Relaxed structures from a DFT study of the etch step (*N)2(*NH)SiF + HCl(g) → (*N)2SiClF···*NH2 (HCl adding across the Si-N back bond (to *NH)) on amorphous Si3N4 with 4.3 NH2 and 4.3 NH per nm²

They can include metastable forms, forms that only their symmetry keeps from distorting, and reference structures, such as a clean host or a free molecule. Many lattices were held, and may come from another functional. Learned potentials proposed many of the starting structures, and made any amorphous part.

A slab (1 F, 26 H, 45 N and 31 Si atoms), relaxed in r2SCAN+rVV10 with the first 39 atoms held:
103
Lattice="10.7284 0 0 0.5929 10.8538 0 0 0 22.5" pbc="T T F"
H 2.188 4.547 6
H 5.754 2.33 6.18
H 10.494 4.261 6.169
H 3.997 7.335 6.398
H 6.981 8.052 6.418
H 3.483 2.948 6.589
H 6.258 10.457 6.727
H 5.228 4.859 6.786
Si 1.007 4.577 6.898
H 1.956 8.568 7.009
H 10.335 1.802 7.179
N 3.734 6.919 7.282
Si 5.192 1.868 7.478
N 3.711 2.662 7.536
N 8.811 6.255 7.483
H 2.967 10.382 7.474
N 5.474 0.144 7.553
H 8.732 0.884 7.606
H 11.187 8.916 7.608
N 0.959 6.191 7.706
Si 7.428 7.49 7.714
N 8.138 0.096 7.828
Si 4.791 5.75 7.882
Si 2.231 7.385 7.867
N 10.335 8.554 8.019
N 1.193 3.546 8.275
Si 10.277 6.88 8.401
N 3.258 10.443 8.433
Si 10.619 2.415 8.501
N 6.178 6.616 8.522
Si 6.697 0.455 8.707
N 6.376 2.136 8.839
Si 2.889 3.427 8.774
Si 9.291 9.658 8.783
Si 8.696 4.95 8.914
N 7.897 8.588 8.904
N 9.094 3.269 8.985
N 3.942 4.813 9.137
N 2.371 7.853 9.543
Si 2.26 0.795 9.619
N 0.539 1.142 9.567
Si 3.483 9.261 9.628
Si 7.495 3.032 9.823
N 9.802 5.958 9.783
N 7.271 4.74 9.887
N 3.082 2.265 10
N 4.977 8.627 10
Si 6.637 8.916 10.04
Si 6.425 6.2 10.217
N 7.103 10.532 10.345
N 9.645 10.52 10.313
Si 3.92 5.092 10.826
N 3.42 10.555 10.808
Si 10.517 0.277 10.905
Si 1.961 7.067 11.096
N 7.032 7.591 11.1
N 5.012 6.281 11.248
N 2.295 5.344 11.269
N 7.761 2.442 11.434
Si 10.039 5.74 11.448
Si 8.43 10.325 11.51
Si 3.635 2.449 11.633
N 4.631 3.793 11.645
Si 4.698 7.943 11.615
N 0.96 9.692 11.618
N 11.106 7.061 11.733
N 10.532 4.103 11.811
N 3.029 7.987 12.148
N 4.731 1.259 12.21
N 10.452 1.363 12.277
Si 9.411 2.79 12.289
Si 4.362 10.697 12.264
Si 1.453 4.261 12.394
Si 10.637 8.57 12.416
N 8.959 8.858 12.37
Si 6.435 1.723 12.45
N 8.721 6.013 12.496
Si 7.925 7.498 12.54
N 2.206 2.686 12.582
H 4.963 4.084 12.558
N 5.255 9.275 12.589
Si 2.134 9.363 12.848
N 7.367 0.378 12.895
Si 1.245 1.396 13.235
H 8.605 5.301 13.218
N 2.932 10.831 13.32
H 5.752 9.105 13.46
F 6.262 2.715 13.712
H 7.823 10.663 13.719
N 8.941 3.314 13.858
N 1.503 5.03 13.93
N 0.853 8.788 13.875
H 1.926 5.943 14.004
N 7.053 7.64 14.038
H 6.489 6.839 14.303
H 8.19 2.856 14.353
H 9.735 3.47 14.471
H 0.949 8.076 14.587
N 0.735 1.821 14.826
H 1.638 4.468 14.758
H 7.652 7.872 14.822
H 10.607 1.366 15.119
H 1.44 1.668 15.537
